Calculated properties

Formula & Symmetry & System & Method & Remark & Total spin magnetic moment of the cell [μ_B] & Highest spin moment of any atom [μ_B] \\
\hline
ordered Mg$_{0.5}$Cd$_{0.5}$SnO$_3$ & R3, no. 146 & vanadium substitutional on Sn (site 1 of 2), 1 out of 8 & PBEsol & - & 0.926 & 0.666 \\
ordered Sc$_{0.6}$In$_{0.4}$N & R-3m, no. 166 & neutral Sc-site vacancy (site 1 of 2), simulation box of 30 atoms & PBEsol & doubtful: the moment doesn't fit the electron count, so bands are partly filled on this k-mesh & 2.009 & 0.195 \\
ordered MgSn$_{0.5}$Ge$_{0.5}$O$_3$ & R3, no. 146 & In substitutional on Sn, 1 out of 4 & LAK & - & 1 & 0.160 \\
ordered Sr$_{0.5}$Ca$_{0.5}$TiO$_3$ & I-42m, no. 121 & La substitutional on Sr, 1 out of 4 & r2SCAN+D3(BJ) & doubtful & 0.433 & 0.040 \\